First-principles data

Calculations on SiH3N(CH3)2 adsorbed on Si-terminated MnP-type RhSi(011) (axes b < a < c) precovered with 10.1 F per nm² (1.58 nm² surface supercell) with rev-vdW-DF2 (remark: this method missed its lab check on clean surfaces; the surface itself rearranges; the layer rearranges into a lower form than its reference; it may split as it lands; an adsorbed state may be short-lived; the layer has a lower arrangement that the search missed; may include a further rebuilding of the surface; it binds differently on the clean surface) yield an adsorption energy penalty vs. the clean surface (positive = weaker binding) of 0.80 eV. With RPBE//rev-vdW-DF2, we obtain for HCOOH adsorbed on Rh(211) precovered with 1.7 (MeCp) per nm² (1.78 nm² cell) (remark: the same calculation in rev-vdW-DF2 missed its lab check on clean surfaces; the layer has a lower arrangement that the search missed; the clean surface's cell may differ in width) an adsorption energy penalty vs. the clean surface (positive = weaker binding) of 0.11 eV. Calculations on B on Al's site next to interstitial H in wurtzite AlN (P63mc) (net spin 1 μB at charge 0 and 0 μB at charge -1, in a metastable form at charge 0) with DD-r2SCAN (remark: one charge is never the lowest (negative U); such values missed their lab check) yield an emission bandwidth at 0 K for electron capture by a center of charge 0 of 0.61 eV and a luminescence band width at 0 K for capture of a hole by the defect with charge -1 of 0.60 eV. Calculations on the reaction CO* → C* + O* on Al-terminated RuAl(100) precovered with 11.2 CO per nm² (1.07 nm² cell) with harmonic transition-state theory on RPBE//rev-vdW-DF2 (remark: an adsorbed state may be short-lived; the layer rearranges into a higher form than its reference, and a lower one may exist; the surface itself rearranges) yield a log10(k_rev/s⁻¹) at 300 °C, per site at unit coverages of -0.9. Calculations on the first transition state in aqueous cleavage of the Si-O bond of Si(OSiH3)(OH)F-OSiH3 (cluster model of SiO2) by HF2⁻ with NH4⁺ (3 further explicit waters, etchant at 1 mol/L, its parts already together, associative path; at this point: Si-F forms) with ωB97M-V/SMD//B3LYP-D4 yield a Wiberg bond index of the Si–O bond to the leaving group of 0.72, a q_IAO(central Si) of 1.96 e, an IAO charge on the leaving O of -1.01 e and a Wiberg index for the partially formed Si-F bond of 0.22. Calculations on the germanium-silicon pair (Ge_La–Si_La) in hexagonal La2O3 (P-3m1, #164) (charge +1, spin 1/2, about C1 symmetry, nucleus: O with 1 Ge at 1.87 Å and 5 La at 2.76 to 3.01 Å, 1.87 Å from the atom with the most spin) with DD-PBE0 on HSE06 geometries (remark: this charge is never the stable one) yield a ¹⁷O Fermi contact term of -46.5 MHz, an anisotropic part b of the ¹⁷O hyperfine interaction (A∥ = a_iso + 2b) of -22.3 MHz, a ¹⁷O quadrupolar coupling constant C_Q of -4.59 MHz and a spin-up minus spin-down electron count in the atom's Voronoi cell of 0.136 electrons. Calculations on the nitrogen-scandium pair (N_O–Sc_Hf) in monoclinic HfO2 (charge -1, spin 1/2, on the O site with 4 Hf at a mean 2.20 Å, about C1 symmetry, nucleus: O with 3 Hf at 2.11 to 2.23 Å and 1 Sc at 2.22 Å, 2.75 Å from the atom with the most spin) with HSE06 (remark: this charge is never the stable one) yield an atomic p spin population ρ_p (PAW sphere) of 0.022 electrons. Calculations on a bismuth atom occupying a silicon lattice site in Mo3Si (molybdenum silicide) (Pm-3n, #223) with optB86b-vdW on r2SCAN geometries (remark: not checked against measurements) yield a dissolution energy of Bi with elemental bulk Bi and Si as reference states of 3.63 eV. Calculations on Si randomly substituted for Al in Ni-Al compound NiAl (Pm-3m, #221) (50% of Al sites, equivalent to 25.0 per 100 total lattice sites, no thermal vibrations, isotropic average) with PBEsol + Kubo-Greenwood yield a residual resistivity ρ_0 of 13.0 μΩ cm and a residual resistivity per unit defect concentration of 0.52 μΩ cm per % of sites. With r2SCAN, we obtain for Au_Ru in a-Ru50Ti50 (sample mean, one value per site) (remark: not checked against measurements; a learned potential made the glass; some hops end in hardly any well; sites were chosen for an easy hop of the host's atom) a hopping barrier to a neighbouring vacant Ru site of 0.45 eV. Calculations on silicon at the coincidence-lattice interface of copper (111) with the (0001) face of β-phase Si3N4 (Γ = 1/0.50 atoms/nm², 9:1 interface supercell, twisted by 0°, Si3N4 lattice strained -0.3% and -0.3%) with r2SCAN (remark: not checked against measurements; an idealized interface, with no sites tried inside the Si3N4; the fracture surfaces are metastable; the conductor would break within itself first; includes a transfer of charge that parted faces wouldn't have) yield a surface segregation energy, substitutional solute in bulk Cu to the Si3N4 fracture surface, negative if bound of -0.54 eV. Calculations on In migration by the vacancy mechanism in Os (P63/mmc) (on Os's site, paired with a vacancy of Os) with RPBE on r2SCAN geometries (remark: not checked against measurements) yield a migration barrier within the (001) plane of 3.09 eV, an upper bound on the barrier to 3D long-range migration, E_m of 3.26 eV, an E_saddle,max (solute hops) − E_min (solute–vacancy pair) of 1.05 eV and an E_b(solute–vacancy), with E_b > 0 for attraction of 0.75 eV. With HSE06-D3(BJ)//r2SCAN+rVV10 with a ωB97M-V cluster correction, we obtain for the etch step (*NH)SiF(CH3)2 + H2O(g) → *NH2 + SiF(CH3)2(OH)(g) (H2O breaking the last Si-N back bond) on α-cristobalite SiO2(101) surface with 4.9 single silanols/nm² (1.63 nm² supercell) (remark: r2SCAN+rVV10 missed its lab check on barriers) an intrinsic activation barrier (referenced to the adsorbed reactants) of 1.27 eV, an E_TS (relative to separated reactants) of 0.75 eV and a backward activation energy E_a,b (adsorbed products as reference) of 1.39 eV. Calculations on the reaction 1/2 O2(g) → O(surface) on Ag(100) + 18.1 O/nm² (adsorbed on the bare surface) (surface unit cell of 1.33 nm²) with RPBE//r2SCAN+rVV10 (remark: r2SCAN+rVV10 missed its lab check; a rebuilt layer, which a real surface needn't reach; the slab may be too thin) yield a mean differential reaction energy over the range from zero to this coverage of -0.03 eV and a mean differential reaction energy over the coverage step from 12.0 per nm² to this coverage of 0.01 eV. With HSE06 on r2SCAN geometries, we obtain for an O atom (bonded to 2 Ga and 1 Zn; 2.95 Å from the defect) at an O vacancy with one H 4.1 Å away (charge +1; as H on metal; the missing O was bonded to 2 Ga and 1 Zn; the metals nearest to the vacant site are Zn at 2.0 Å, Ga at 2.5 Å, Ga at 3.3 Å, In at 3.6 Å and In at 3.7 Å) in amorphous InGaZnO4 with a low mass density of 4.75 g cm⁻³ (remark: such values missed their lab check; a learned potential made the glass; includes a lasting rearrangement of the glass) a ¹⁷O quadrupole coupling constant (C_Q) of 4.80 MHz. Calculations on a lone Mn adatom at a square-microfaceted A step on Mg(0001) with PBEsol (remark: the adatom is metastable, as it's lower once it enters or rearranges the surface) yield an adatom energy at the step bottom relative to the terrace of -0.892 eV. Calculations on a homoepitaxial Ti adatom on Ti(0001) under 1.5% biaxial tensile strain with r2SCAN+rVV10 (remark: not checked against measurements) yield a lowest hopping diffusion barrier of 0.252 eV. Calculations on vanadium interstitial in amorphous Si3N4 (midgap Fermi level) with PBEsol on r2SCAN geometries (remark: not checked against measurements; a learned potential made the glass; no lower charge was tried; the guest binds to a flaw of the glass in some cells) yield a minimum-energy charge state q of 0.00 e. Calculations on the Ti(C6H6)2* → Ti(C6H6)* + C6H6* step on Si-terminated C54 TiSi2(111) at an Cl pre-coverage of 8.8 nm⁻² (1.82 nm² surface supercell) with harmonic transition-state theory on RPBE//rev-vdW-DF2 (remark: the surface itself rearranges; an adsorbed state may be short-lived; the layer has a lower arrangement that the search missed; the barrier may be far too high, as the path may not begin at the reactant's lowest pose; the layer rearranges into a higher form than its reference, and a lower one may exist; may include a further rebuilding of the surface; DFT didn't follow the whole path; may be too fast, as any rise to the separated fragments isn't counted) yield a lg(k_fwd/s⁻¹) at 200 °C of 7.6, a lg(k_fwd/s⁻¹) at 300 °C of 8.5 and a lg(k_fwd/s⁻¹) at 400 °C of 9.1. Calculations on carbon hopping between interstitial positions in zincblende InP (F-43m, #216) (path: the lowest for long-range travel, charge 0) with HSE06 (remark: a change of spin could lower the barrier) yield an E_m of 1.32 eV. With HISS, we obtain for the gallium-hydrogen pair (Ga_Al–H_i) in alpha-Al2O3 (total magnetization (μB): 0 for q = -1, 1 for q = -2) (remark: this method missed its lab check) a (2-/1-) double acceptor level above the valence band of 8.57 eV and a (2-/1-) double acceptor level below the conduction band of 0.87 eV. Calculations on NbAl3 (I4/mmm) (D022 structure, under a constant hydrostatic pressure of 8 GPa, in tension along [100], other stresses relaxed, stress and strain counted from the hydrostatic state) with RPBE yield a true tensile stress σ at ε = 13.8% of 23.9 GPa. Calculations on gaseous SiHF2Br (name: bromodifluorosilane) with binary-encounter-Bethe (BEB) theory on G0W0 levels//ωB97X-D3(BJ) (remark: not checked against measurements) yield an electron-impact total ionization cross section (TICS) at 100 eV of 8.64 Å², an electron-impact total ionization cross section (TICS) at 200 eV of 7.14 Å², an electron-impact total ionization cross section (TICS) at 500 eV of 4.36 Å² and an electron-impact total ionization cross section (TICS) at 1000 eV of 2.68 Å². With r2SCAN-D4/SMD//B3LYP-D4, we obtain for aqueous-phase scission of the silicon–oxygen bond in SiF3-OSi(OH)3 (a molecular model for SiO2) by the OH⁻ ion (1 further explicit water, etchant at 1 mol/L, a second alternative to the lowest path found, associative path) (remark: this method missed its lab check; with so few waters the barrier may be far off) a Gibbs free energy barrier at 25 °C (largest rise from the reactants or any preceding minimum) of 88.1 kJ/mol. Calculations on the reaction Ru(CH2CHCHCH2)(PhEt)* → Ru(CH2CHCHCH2)* + PhEt* on Ru(10-15) precovered with 5.9 NH per nm² (1.69 nm² cell, PhEt: ethylbenzene) with harmonic transition-state theory on optB88-vdW//rev-vdW-DF2 (remark: the same calculation in rev-vdW-DF2 missed its lab check on clean surfaces' barriers; the layer rearranges into a higher form than its reference, and a lower one may exist; the barrier may be far too high, as the path may not begin at the reactant's lowest pose; the search may have missed a lower arrangement of the layer; may be too fast, as any rise to the separated fragments isn't counted) yield a lg(k_fwd/s⁻¹) at 200 °C of 4.8, a lg(k_fwd/s⁻¹) at 300 °C of 6.2 and a lg(k_fwd/s⁻¹) at 400 °C of 7.2. With r2SCAN+rVV10, we obtain for the etch step HCl(g) → Cl (on 3 Au) + H (on 1 Au) (HCl breaking its H-Cl bond) on clean Au(111) surface (surface unit cell of 1.16 nm²) a Cl-H separation at the saddle point (bond broken in the reaction) of 2.07 angstrom and a lower limit of the imaginary vibrational frequency at the transition state of 326 1/cm. With LDA, we obtain for the antipolar Pbca polymorph of Hf0.5Zr0.5O2 containing 3.12% scandium in its cation sublattice and 1.56% fluorine in its anion sublattice (zero stress, one Zr16Hf15ScO63F special quasirandom structure (SQS)) (remark: not checked against measurements) a total energy relative to the ferroelectric orthorhombic phase (Pca21) of -14.6 meV per formula unit. With PBEsol, we obtain for polar orthorhombic (Pca21) HfO2 with Ba on 3.12% of the cation sites and Mo on 3.12% of the cation sites (stress-free, one quasi-random Hf30BaMoO64 cell, single domain, axis 1 the long one and 3 along the polarization as counted from fluorite) (remark: not checked against measurements) a C44 of 84 GPa, a C55 of 80 GPa and a C66 of 118 GPa. Calculations on a Zn atom (bonded to 3 O at 1.82 to 1.99 Å; 2.8 Å from the defect's centre; 0.2 Å into the amorphous InGa3Zn2O8 from the interface) at an O vacancy (charge +2; 0.2 Å into the amorphous InGa3Zn2O8 from the interface) in a stack of amorphous InGa3Zn2O8 with an amorphous Al2O3 overlayer with HSE06 ΔSCF (remark: atoms' shifts narrowly missed their lab check; one small model of the interface; includes a wider rearrangement of the stack) yield a ΔE_B(Zn 2p) referenced to the average line position inside the a-InGa3Zn2O8 layer without the defect of 1.90 eV. Calculations on the recoil ejection of H from the surface of Si(111) with H beyond one per top Si atom, the excess being 10.4 per nm² (outward normal impulse on an outermost hydrogen atom bound to 1 surface silicon atom, recoil energy 3.809 eV, one trajectory in a 1.15 nm² simulation cell at 0 K) with r2SCAN molecular dynamics yield a normal kinetic energy of the H atom at 2.11 fs of 2.64 eV, a normal kinetic energy of the H atom at 4.92 fs of 1.17 eV, a normal kinetic energy of the H atom at 9.26 fs of 0.51 eV and a normal kinetic energy of the H atom at 14.45 fs of 0.27 eV. Calculations on an O atom (bonded to 1 Si at 1.58 Å and 1 Hf at 2.03 Å with an angle of 114°; 3.2 Å from the defect's centre; 0.3 Å into the amorphous SiO2 from the interface) at an O vacancy with 2 Al in place of 2 Hf beside it (charge 0; 1.3 Å into the monoclinic HfO2 from the interface) in a stack of monoclinic HfO2(001) on amorphous SiO2 with HSE06 (remark: one small model of the interface) yield a ground-state intrinsic atomic orbital charge q_IAO of O of -0.87 e. Calculations on the removal of one surface atom as ZrH(g) on initially bare ZrN(100), after adsorbing 19.1 H per nm² (0.84 nm² cell) with rev-vdW-DF2//r2SCAN+rVV10 (remark: not checked against measurements; a rebuilt layer, which a real surface needn't reach; an upper bound) yield an E_removal (easiest site found, any ligands from the surface) of 9.19 eV.